DFT results

When the band of the Si-Si stretch of SiH2 bonded to Si (one mode per cell) at the reacting site after the step Si2H6(g) → Si2H5* + H* (at the two atoms of one dimer (bare Si and bare Ge)) on clean (2 × 1) Si(001) surface (cell area 2.4 nm²) is calculated with rev-vdW-DF2 (remark: not checked against measurements; the product may have lower forms), the infrared intensity per cell for polarization perpendicular to the surface is 1.2 km/mol.